Calculated properties

At the vdW-DF2 level, the (110) surface of Tl4InBr5 (I4/m) (14.6 Å film) (remark: doubtful: it includes the strain energy of another functional's geometry) shows a surface energy of 0.2 J/m². At the r²SCAN level, TaWN (tantalum tungsten nitride) (P3m1, No. 156) shows a lattice constant a of 3.032 Å, a lattice constant c of 4.831 Å, a density of 16.35 g/cm³, a mean distance to the nearest neighbour of 2.150 Å and a shortest distance between two atoms of 2.136 Å. According to GGA-PBEsol, intermetallic CoNi5(11-20) surface (P-6m2, No. 187) (6.1 Å slab) has a surface energy of 2.8 J/m². According to HISS, intermetallic Pd4Cu5(100) surface (I4/mmm, No. 139) (8.0 Å slab) has a density of states within about 0.2 eV of the Fermi level of 0.295 states/eV per atom. According to GGA-PBEsol, BaSi2 (C2/m) (remark: doubtful: the average over energy may be far from the value at the Fermi level itself, and can even change the other way) has a density of states within about 0.4 eV of the Fermi level of 0.417 states/eV per atom. According to GGA-PBEsol, a fluorine substitutional on carbon (F_C) (2-fold site) in dimagnesium tricarbide (Mg2C3) (P21/c, No. 14) (1 out of 18) has a net spin moment of the cell of 0.998 μB and a largest spin moment on one atom of 0.196 μB. According to r²SCAN, a zirconium substitutional on gadolinium (Zr_Gd) in fergusonite gadolinium orthotantalate (C2/c, No. 15) (1 out of 4) has a net spin moment of the cell of 20 μB and a largest spin moment on one atom of 6.915 μB. According to r²SCAN, a zinc substitutional on aluminum (Zn_Al) (site 2 of 2) in In2AlP3 (indium aluminum phosphide) (Pm, No. 6) (1 out of 4) has a substitution energy of 1.6 eV. At the HSE06 level, the (100) surface of SrCaTi2O6 (I-42m) (8.1 Å film) shows an ionization energy of 7.1 eV. According to r²SCAN+D3(BJ), a neutral iodine-site vacancy (V_I) in ZrCl2I2 (P2/c, No. 13) (30-atom host supercell) has a mean outward shift of the defect site's first shell of neighbours of 0.658 Å and a largest shift of a host atom of 0.693 Å. At the PET-MAD-S 1.6 (machine-learned potential) level, Ta2Nb2CN (P3m1, No. 156) shows an elastic constant C44 of 53.84 GPa, a Poisson's ratio (Hill average) of 0.351, a longitudinal speed of sound in a polycrystal of 5.341 km/s, a transverse speed of sound in a polycrystal of 2.559 km/s and an elastic Debye temperature of 357.4 K. At the GGA-PBEsol level, intermetallic Ti2Ni2Sn (P42/mnm, No. 136) shows a formation energy of -0.5 eV per atom.